Computed values

[r²SCAN ΔSCF on r²SCAN+rVV10 geometries] (101) surface of α-cristobalite SiO₂ with a single-silanol density of 4.9 nm⁻², surface O atom (bonded to Si, and to Zr of the adsorbate; level with the adsorbate-free surface's top heavy atom; one of 2 alike) beside the adsorbed product of the step O-H* + O-ZrCl3* → (O)2ZrCl2* + HCl (earlier: ZrCl4 binds at O-H and loses Cl as HCl), coverage 0.61 per nm² (remark: its lab check passed, but had no case like this; the product may have lower forms): O 1s core-level binding energy (CLBE, from the surface's pre-adsorption vacuum level, aligned to one measured peak) = 537.43 eV, XPS chemical shift of O 1s from the substrate component = -0.54 eV, initial-state component of the O 1s binding energy shift with respect to the substrate line = 0.13 eV, ΔBE_final(O 1s) vs. substrate peak = -0.67 eV
[r²SCAN ΔSCF on r²SCAN+rVV10 geometries] a-HfO₂ (6.7 OH/nm²), surface O atom (bonded to H and Hf, and to Ta of the adsorbate; donating an H bond to O; level with the adsorbate-free surface's top heavy atom) beside the adsorbed product of the step O-H* + Ta(NMe2)5 → O-Ta(NMe2)4* + HNMe2, coverage 0.84 per nm² (remark: its lab check passed, but had no case like this; one small patch, and a learned potential made the glass; the product may have lower forms): O 1s core-level binding energy (CLBE, from the surface's pre-adsorption vacuum level, aligned to one measured peak) = 535.63 eV, XPS chemical shift of O 1s from the substrate component = 1.28 eV, initial-state component of the O 1s binding energy shift with respect to the substrate line = 0.60 eV, ΔBE_final(O 1s) vs. substrate peak = 0.68 eV